Calculated properties

monoclinic AgMg11Ba (C2/m, #12) | r2SCAN | formation energy from the elements -0.07 eV atom⁻¹
monoclinic P11I3 (Cm, #8) | r²SCAN+rVV10 | formation energy from the elements 0.04 eV atom⁻¹
tetragonal Au5Mg4Sc (P4/mmm, #123) | r2SCAN | formation energy from the elements -0.67 eV atom⁻¹
Sr3Ag4In7 (C2/m) | r2SCAN | formation energy from the elements -0.39 eV atom⁻¹
triclinic Hg2Cs2F7 (P-1, #2) | r2SCAN | formation energy from the elements -2.03 eV atom⁻¹
LaPdPtAl2 (P4/nmm) | r2SCAN | formation energy from the elements -1.07 eV atom⁻¹
NaCrU2O8 (Cmmm) | r²SCAN+U | formation energy from the elements -2.85 eV atom⁻¹
trigonal Eu2O2CN2 (P-3m1, #164) | r2SCAN | formation energy from the elements -1.89 eV atom⁻¹